We ran DFT-r2SCAN on Bi₄MgP₈O₂₈ (space group P1) and found that its average volume per atom is 15 Å³ per atom. We ran DFT-r2SCAN on Mg14CoZn (space group Amm2) and found that its average volume per atom is 21 Å³ per atom. We ran DFT-r2SCAN on Sn₄AlZn₃Sr₂ (space group P-4m2) and found that its average volume per atom is 25 Å³ per atom. We ran r2SCAN+rVV10 on PtMnSe₄ (space group C2/m) and found that its average volume per atom is 21 Å³ per atom.